Simulation summary

With DFT (r2SCAN), we obtain for Ru_Al at the (101)[010] symmetric tilt grain boundary in θ-CuAl₂ (X_Al substitutional at the GB, distance to GB plane 2.4 Å, one X atom per 0.92 nm²) (remark: not checked against measurements; a lower structure of the clean boundary exists) a solute segregation energy, referenced to a substitutional site in bulk CuAl₂ (negative values favour segregation) of -0.21 eV.